PbAu2O4 (space group No. 88) / DFT (r2SCAN) / binding energy of a hydrogen-like donor 62.2 meV / orbital radius of a hydrogen-like donor 6.6 Å / static permittivity that screens a point charge 18.6
Sr4O3F2 (space group R-3m) / DFT (r2SCAN) / binding energy of a hydrogen-like donor 121.04 meV / orbital radius of a hydrogen-like donor 4.8 Å / static permittivity that screens a point charge 13.8
α-Hg3S2Cl2 / r2SCAN+rVV10 / binding energy of a hydrogen-like donor 41.9 meV / orbital radius of a hydrogen-like donor 14.1 Å / static permittivity that screens a point charge 12.7
Hg4Zn3BeSe8 (space group No. 1) / r2SCAN+rVV10 / binding energy of a hydrogen-like donor 5.4 meV / orbital radius of a hydrogen-like donor 94.0 Å / static permittivity that screens a point charge 14.2
RbNaDy2O4 (space group No. 166) / DFT (r2SCAN) / binding energy of a hydrogen-like donor 99.25 meV / orbital radius of a hydrogen-like donor 5.4 Å / static permittivity that screens a point charge 14.0
ScIn2GaO6 (space group No. 33) / DFT (r2SCAN) / binding energy of a hydrogen-like donor 22.2 meV / orbital radius of a hydrogen-like donor 20.8 Å / static permittivity that screens a point charge 15.5
CdIn2SnP4 (space group No. 82) / r2SCAN+rVV10 / binding energy of a hydrogen-like donor 5.9 meV / orbital radius of a hydrogen-like donor 93.7 Å / static permittivity that screens a point charge 13.0
Cu2Hg2CdBe3Al2Te10 (space group No. 5) / r2SCAN+rVV10 / binding energy of a hydrogen-like donor 25.2 meV / orbital radius of a hydrogen-like donor 24.1 Å / static permittivity that screens a point charge 11.7
GaAlSe3 (space group Cm) / DFT (r2SCAN) / binding energy of a hydrogen-like donor 40.5 meV / orbital radius of a hydrogen-like donor 19.9 Å / static permittivity that screens a point charge 9.0
CuGaTeS (space group No. 24) / r2SCAN+rVV10 / binding energy of a hydrogen-like donor 11.7 meV / orbital radius of a hydrogen-like donor 50.6 Å / static permittivity that screens a point charge 12.2
Cd15ZnSe16S16 (space group R3) / DFT (r2SCAN) / binding energy of a hydrogen-like donor 39.6 meV / orbital radius of a hydrogen-like donor 12.3 Å / binding energy of a hydrogen-like acceptor 43.3 meV / orbital radius of a hydrogen-like acceptor 11.3 Å / static permittivity that screens a point charge 14.9
NaLiSrZnAs2 (space group No. 156) / r2SCAN+rVV10 / binding energy of a hydrogen-like donor 2.7 meV / orbital radius of a hydrogen-like donor 142.9 Å / static permittivity that screens a point charge 18.5
Rb2SiO3 (space group No. 63) / DFT (r2SCAN) / binding energy of a hydrogen-like donor 239.26 meV / orbital radius of a hydrogen-like donor 5.4 Å / static permittivity that screens a point charge 6.2
Al2BiAs (space group No. 122) / r2SCAN+rVV10 / binding energy of a hydrogen-like donor 7.4 meV / orbital radius of a hydrogen-like donor 75.4 Å / static permittivity that screens a point charge 13.0
ZnO (space group No. 63) / DFT (r2SCAN) / binding energy of a hydrogen-like donor 9.1 meV / orbital radius of a hydrogen-like donor 40.9 Å / static permittivity that screens a point charge 19.5
Ge2Si (space group No. 111) / DFT (r2SCAN) / binding energy of a hydrogen-like donor 8.0 meV / orbital radius of a hydrogen-like donor 63.9 Å / static permittivity that screens a point charge 14.1
Cu2InGa5As4S4 (space group No. 115) / DFT (r2SCAN) / binding energy of a hydrogen-like donor 6.3 meV / orbital radius of a hydrogen-like donor 88.9 Å / static permittivity that screens a point charge 12.8
4H-SiC (space group No. 186) / DFT (r2SCAN) / binding energy of a hydrogen-like donor 53.6 meV / orbital radius of a hydrogen-like donor 13.4 Å / static permittivity that screens a point charge 10.0
Ca2CdS3 (space group P-3m1) / r2SCAN+rVV10 / binding energy of a hydrogen-like donor 60.6 meV / orbital radius of a hydrogen-like donor 8.5 Å / static permittivity that screens a point charge 14.0
CuZn2AlTe4 (space group I-42m) / r2SCAN+rVV10 / binding energy of a hydrogen-like donor 16.9 meV / orbital radius of a hydrogen-like donor 41.4 Å / static permittivity that screens a point charge 10.3
LiCa4LaMg2S8 (space group No. 12) / DFT (r2SCAN) / binding energy of a hydrogen-like donor 41.2 meV / orbital radius of a hydrogen-like donor 11.5 Å / static permittivity that screens a point charge 15.1
rock-salt MgSe (space group Fm-3m) / DFT (r2SCAN) / binding energy of a hydrogen-like donor 17.8 meV / orbital radius of a hydrogen-like donor 23.6 Å / static permittivity that screens a point charge 16.9
Mg5Zn4O9 (space group C2/m) / DFT (r2SCAN) / binding energy of a hydrogen-like donor 25.26 meV / orbital radius of a hydrogen-like donor 19.3 Å / static permittivity that screens a point charge 14.7
BaSr3In2O6Cl2 (space group No. 4) / r2SCAN+rVV10 / binding energy of a hydrogen-like donor 37.6 meV / orbital radius of a hydrogen-like donor 13.1 Å / static permittivity that screens a point charge 14.7